Computed values

compound & space group & case & method & result \\
\hline
rhombohedral GeZrO$_4$ & #166 & lattice parameters set to HfZrO$_4$ values & DFT (PBEsol) & mean nearest-neighbour distance 2.144 Å; mean Ge-site bond distance (CN = 8) 2.148 Å \\
trigonal ordered Ga$_{0.75}$Al$_{0.25}$N & #156 & +1% biaxial strain parallel to (0001), zero out-of-plane strain & DFT-LDA & mean nearest-neighbour distance 1.923 Å; shortest Ga–neighbor distance in the first coordination shell 1.936 Å; maximum first-shell Ga–neighbour separation r$_{max}$ 1.951 Å \\
4H-ZnS & - & +3% biaxial strain parallel to (0001), zero out-of-plane strain & r2SCAN meta-GGA & mean nearest-neighbour distance 2.364 Å; shortest Zn–neighbor distance in the first coordination shell 2.362 Å; maximum first-shell Zn–neighbour separation r$_{max}$ 2.387 Å \\
InGa3Al2As6 & C2 & +1.8% shear strain between [001] and [010] & DFT (PBE) & mean nearest-neighbour distance 2.499 Å; shortest Al–neighbor distance in the first coordination shell 2.483 Å; maximum first-shell Al–neighbour separation r$_{max}$ 2.515 Å \\
orthorhombic NbWCN & #25 & [001]–[010] shear strain: +2.25% & DFT (PBE) & mean nearest-neighbour distance 2.194 Å; shortest Nb–neighbor distance in the first coordination shell 2.238 Å; maximum first-shell Nb–neighbour separation r$_{max}$ 2.260 Å \\
tetragonal SrIn$_2$Ag & #123 & uniaxially strained by +3% along [100], zero transverse strain & DFT (PBEsol) & mean nearest-neighbour distance 3.109 Å; shortest Sr–neighbor distance in the first coordination shell 3.472 Å; maximum first-shell Sr–neighbour separation r$_{max}$ 3.958 Å \\
orthorhombic ordered W$_{0.5}$Mo$_{0.5}$ & #65 & -4.5% biaxial strain parallel to (001), zero out-of-plane strain & DFT (PBEsol) & mean nearest-neighbour distance 2.598 Å; shortest Mo–neighbor distance in the first coordination shell 2.598 Å; maximum first-shell Mo–neighbour separation r$_{max}$ 2.682 Å \\
VHfTaC3 & P-3m1 & +1.6% uniaxial strain along [0001], other dimensions held & DFT (PBE) & mean nearest-neighbour distance 2.208 Å; shortest Hf–neighbor distance in the first coordination shell 2.273 Å; maximum first-shell Hf–neighbour separation r$_{max}$ 2.325 Å \\
MgZn4O5 & R-3m & +3.38% shear strain between [0001] and [11-20] & DFT (PBE) & mean nearest-neighbour distance 2.128 Å; shortest Zn–neighbor distance in the first coordination shell 2.133 Å; maximum first-shell Zn–neighbour separation r$_{max}$ 2.221 Å \\
GeZr2TiO8 & I-4 & on the lattice of HfZr2TiO8 & DFT (PBEsol) & mean nearest-neighbour distance 1.889 Å; mean Ge-site bond distance (CN = 4) 1.792 Å \\
monoclinic BiSbSe$_3$ & #9 & +2% biaxial strain parallel to (100), zero out-of-plane strain & DFT (PBE) & mean nearest-neighbour distance 2.712 Å; shortest Sb–neighbor distance in the first coordination shell 2.672 Å; maximum first-shell Sb–neighbour separation r$_{max}$ 2.739 Å \\
orthorhombic SrNbO$_3$ & #74 & lattice parameters set to SrZrO$_3$ values & DFT (PBE) & mean nearest-neighbour distance 2.225 Å; mean Nb-site bond distance (CN = 6) 2.072 Å \\
orthorhombic FePdAsCl & #25 & lattice parameters set to FeNiAsCl values & rev-vdW-DF2 & mean nearest-neighbour distance 2.433 Å; mean Pd-site bond distance (CN = 8) 2.522 Å \\
MoSe$_2$ & - & 2D slab, +2% in-plane biaxial strain & r2SCAN meta-GGA & mean nearest-neighbour distance 2.548 Å; thickness d from the bottommost to the topmost atom 3.267 Å; shortest Se–neighbor distance in the first coordination shell 2.548 Å; maximum first-shell Se–neighbour separation r$_{max}$ 2.548 Å \\
tetragonal Sc$_2$Ni$_2$Sn & #127 & uniaxially strained by +1.5% along [001], zero transverse strain & DFT (PBE) & mean nearest-neighbour distance 2.637 Å; shortest Sc–neighbor distance in the first coordination shell 2.702 Å; maximum first-shell Sc–neighbour separation r$_{max}$ 2.730 Å \\
TiNbN2 & P2/m & +1.6% biaxial strain in the (001) plane, other dimensions held & DFT-LDA & mean nearest-neighbour distance 2.129 Å; shortest Ti–neighbor distance in the first coordination shell 2.095 Å; maximum first-shell Ti–neighbour separation r$_{max}$ 2.178 Å \\
rhombohedral LaErPAs & #160 & uniaxially strained by +1.5% along [0001], zero transverse strain & DFT (PBE) & mean nearest-neighbour distance 2.940 Å; shortest P–neighbor distance in the first coordination shell 2.904 Å; maximum first-shell P–neighbour separation r$_{max}$ 3.000 Å \\
trigonal ordered Ta$_{0.25}$Nb$_{0.75}$C & #156 & lattice parameters set to TaNb$_3$N$_4$ values & DFT (PBEsol) & mean nearest-neighbour distance 2.038 Å; mean C-site bond distance (CN = 4) 2.047 Å \\
ordered In$_{0.5}$Ga$_{0.5}$S$_{0.25}$Se$_{0.75}$ & - & 2D slab, -0.75% in-plane biaxial strain & DFT (PBEsol) & mean nearest-neighbour distance 2.451 Å; thickness d from the bottommost to the topmost atom 5.194 Å; shortest In–neighbor distance in the first coordination shell 2.549 Å; maximum first-shell In–neighbour separation r$_{max}$ 2.641 Å \\
rhombohedral Li$_2$TaOsO$_6$ & #146 & +2.4% biaxial strain parallel to (0001), zero out-of-plane strain & DFT (PBE) & mean nearest-neighbour distance 2.005 Å; shortest Li–neighbor distance in the first coordination shell 2.109 Å; maximum first-shell Li–neighbour separation r$_{max}$ 2.114 Å \\
tetragonal Dy$_2$O$_2$Te & #139 & +1.5% biaxial strain parallel to (001), zero out-of-plane strain & DFT (PBE) & mean nearest-neighbour distance 2.523 Å; shortest O–neighbor distance in the first coordination shell 2.271 Å; maximum first-shell O–neighbour separation r$_{max}$ 2.271 Å \\
rhombohedral ordered InP$_{0.5}$Sb$_{0.5}$ & #160 & [1-100]–[11-20] shear strain: +4.5% & DFT (PBEsol) & mean nearest-neighbour distance 2.632 Å; shortest P–neighbor distance in the first coordination shell 2.538 Å; maximum first-shell P–neighbour separation r$_{max}$ 2.658 Å \\
VSSe & P3m1 & +1.6% biaxial strain in the (0001) plane, other dimensions held & PBE+D3(BJ) & mean nearest-neighbour distance 2.407 Å; shortest S–neighbor distance in the first coordination shell 2.341 Å; maximum first-shell S–neighbour separation r$_{max}$ 2.365 Å \\
NaLaTi2O6 & Cmmm & on the lattice of NaLaHf2O6 & DFT (PBE) & mean nearest-neighbour distance 2.200 Å; mean Ti-site bond distance (CN = 6) 2.048 Å \\